Simulation summary

Crystal	Symmetry	Functional	Result	measured
antiperovskite CSc₃Sn	-	r2SCAN	lattice constant a 4.531 Å; density 4.742 g/cm³; mean distance to the nearest neighbour 2.453 Å; mean distance from Sn to its 12 nearest neighbours 3.204 Å	a = 4.516 Å (cubic antiperovskite)
CdMg₂Se₄Zn	I-42m	r2SCAN	lattice constant a 5.941 Å; lattice constant c 11.76 Å; density 4.340 g/cm³; mean distance to the nearest neighbour 2.515 Å; mean distance from Se to its 4 nearest neighbours 2.565 Å	-
CsScSe2	R3m	HSE06	lattice constant a 4.038 Å; lattice constant c 24.90 Å; density 4.757 g/cm³; mean distance to the nearest neighbour 2.946 Å	-
AuBaO₂	C2/m	r2SCAN	lattice constant a 7.320 Å; lattice constant b 4.228 Å; lattice constant c 6.491 Å; density 6.535 g/cm³; mean distance to the nearest neighbour 2.102 Å; mean distance from Ba to its 6 nearest neighbours 2.676 Å	-